Computed values

According to RPBE//rev-vdW-DF2, the reaction SiH3CH3* → CH3* + SiH3* on Ru/Si-terminated CsCl-type RuSi(110) precovered with 6.2 CO per nm² (slab cell with a surface area of 0.97 nm²) (remark: not checked against measurements; it may split as it lands; the surface itself rearranges) has a reaction energy with each species adsorbed separately of 0.33 eV.
At the r2SCAN level, an In atom (bonded to 4 O and 2 H; to 5 O without the defect; 1.85 Å from the defect) at an O vacancy holding two H (charge 0; as two H on metals; the missing O was bonded to 3 In and 1 Zn; nearest metals In at 2.0 Å, In at 2.1 Å, In at 2.4 Å, Zn at 2.7 Å and In at 3.3 Å) in amorphous In-Zn mixed oxide with a molar In-to-Zn ratio of 2:1 (remark: such values missed their lab check, which had only other elements; a learned potential made the glass) shows an indium-115 quadrupolar coupling C_Q of 108 MHz and a quadrupolar asymmetry of 0.18.
At the HSE06 on r2SCAN geometries level, the recoil ejection of F from the surface of initially bare MgO(100), with O replaced by 2 F at 0.7 per nm² (PKA: F with 5 F–Mg bonds to the surface, depth from topmost atom: 1.86 Å, direction: outward normal, cell: 1.41 nm², temperature: 0 K) (remark: not checked against measurements) shows an E<sub>removal</sub> (neutral F to infinite separation, unrelaxed) of 7.20 eV.
According to PBEsol, TiSi2 in Cmcm (C49 structure, axes a < c < b, in shear on (010) along [100], other stresses relaxed) has a τ<sub>true</sub>(γ = 1.4%) of 1.70 GPa, a τ<sub>true</sub>(γ = 3.5%) of 4.22 GPa, a τ<sub>true</sub>(γ = 7%) of 8.21 GPa, a τ<sub>true</sub>(γ = 10.5%) of 11.7 GPa, a τ<sub>true</sub>(γ = 14%) of 14.5 GPa and a τ<sub>true</sub>(γ = 17.5%) of 16.0 GPa.
At the DD-PBE0 on HSE06 geometries level, the zinc-magnesium pair (Zn<sub>Al</sub>–Mg<sub>Al</sub>) in wurtzite aluminum nitride in P6<sub>3</sub>mc (spin-1/2 center with charge -1, near-Cs symmetry) shows an integrated spin density summed over all Al sites of 0.00 electrons, an integrated spin density summed over all Mg sites of 0.01 electrons, an integrated spin density summed over all N sites of 0.94 electrons and an integrated spin density summed over all Zn sites of 0.05 electrons.
At the HSE06-D3(BJ)//r2SCAN+rVV10 level, the reaction H* + H* → H2(g) (recombinative desorption) at two bonded surface atoms (In-H and Sb-H) on otherwise clean InSb(110) surface (in-plane supercell area 1.80 nm²) (remark: r2SCAN+rVV10 missed its lab check on barriers) shows a barrier height of 1.22 eV and a backward barrier from the adsorbed products of 1.57 eV.
According to rev-vdW-DF2//r2SCAN+rVV10, the reaction Br* + H* → HBr(g) (recombinative desorption) at two neighbouring rebonded atoms at a step's foot (Ge-Br and Ge-H) on otherwise hydrogen-terminated Si(001) 2x1 surface with rebonded SB-type steps (in-plane supercell area 4.73 nm²) (remark: not checked against measurements; a state with two lone dangling bonds may have a lower, spin-polarized form) has a ΔE to the non-interacting products (reaction energy) of 2.40 eV.
According to PBEsol, the band of the Si-O stretch of O bonded to Hf and Si (mixed with the Hf-O stretch of O bonded to Hf and Si; one mode per cell) at the reacting site after the step O-H* + HfCl4 → O-HfCl3* + HCl on TMS-functionalized SiO<sub>2</sub>(101) (α-cristobalite, 2.4 OTMS and 2.4 OH per nm²) (1.6 nm² per periodic cell) (remark: such values missed their lab check in r2SCAN+rVV10; one of several forms of this termination; the product may have lower forms) has a vibrational frequency in the harmonic approximation of 961 cm^-1.
According to r2SCAN on r2SCAN+rVV10 geometries, a surface Sn atom (bonded to 5 O, and to O of the adsorbate; 1.9 Å below the adsorbate-free surface's top heavy atom) beside the adsorbed product of the step OH* + AcOH → OAc* + H2O on hydroxylated rutile SnO<sub>2</sub>(110), 4.7 OH_t and 4.7 OH_b per nm² (coverage 0.78 × 10¹⁴ cm⁻²) (remark: the product may have lower forms) has a ground-state QTAIM charge of Sn of 2.58 e and a Bader charge of Sn with the core hole (hole charge included) of 2.90 e.
According to ωB97M-V//r2SCAN+rVV10, the ligand transfer Cl* + Hhfac → hfac* + HCl, which hands hfac to a top Ga atom (originally bonded to 3 N and 2 Cl) on GaN(0001) with three Cl for every four top Ga atoms (1.05 nm² slab cell) (remark: not checked against measurements; other bonds change too; the polar slab has an unscreened field) has an E<sub>rxn</sub>, isolated reactants to isolated products of 0.28 eV and a reaction energy with products still adsorbed, relative to the separated reactants of 0.36 eV.
At the r2SCAN-D4//rev-vdW-DF2 level, solid Cr(C8H11)2 (C8H11 has SMILES CC1(C)C=C[CH-]C=C1) (molecular crystal, space group P212121, 4 formula units per primitive cell) (remark: the same calculation in rev-vdW-DF2 missed its lab check on differences between like compounds) shows a static sublimation energy without vibrational contributions of 82.9 kJ mol⁻¹, a Δ<sub>sub</sub>H at 298 K (approximated by static Δ<sub>sub</sub>E − 2RT) of 78.0 kJ mol⁻¹ and a D4 contribution to ΔE<sub>sub</sub> (static) of 60.3 kJ mol⁻¹.
According to r2SCAN, an In atom (bonded to 5 O; 3.52 Å from the defect) at interstitial H (charge +1; as a hydroxyl; nearest metals Zn at 2.4 Å, In at 2.6 Å, Zn at 2.7 Å, In at 2.7 Å and In at 2.8 Å) in amorphous In-Zn mixed oxide with a molar In-to-Zn ratio of 5:1 (remark: not checked against measurements; a learned potential made the glass; without the cell's charged background, about 0.2 eV higher per unit of positive charge; with the core hole its sign may differ) has an In 1s binding energy shift in the initial-state approximation, relative to the In mean in the pristine film of -0.04 eV and an initial-state chemical shift of the In 1s XPS binding energy from the same atom's defect-free value of 0.03 eV.